Simulation summary

LaRhPtP2 in P4/nmm / r2SCAN meta-GGA / average QTAIM atomic volume of La 19.7 Å³ / average QTAIM atomic volume of Rh 17.4 Å³ / average QTAIM atomic volume of Pt 19.4 Å³ / average QTAIM atomic volume of P 15.6 Å³
RbC2O2 in C2/m / r2SCAN meta-GGA / average QTAIM atomic volume of Rb 26.1 Å³ / average QTAIM atomic volume of C 8.3 Å³ / average QTAIM atomic volume of O 18.5 Å³
C8H24AsInSi2 in P-1 / r²SCAN+rVV10 / average QTAIM atomic volume of In 21.9 Å³ / average QTAIM atomic volume of Si 5.8 Å³ / average QTAIM atomic volume of C 14.3 Å³ / average QTAIM atomic volume of As 33.5 Å³ / average QTAIM atomic volume of H 7.3 Å³
Mg5Ag4Bi in P4/mmm / r2SCAN meta-GGA / average QTAIM atomic volume of Mg 6.8 Å³ / average QTAIM atomic volume of Ag 31.1 Å³ / average QTAIM atomic volume of Bi 39.4 Å³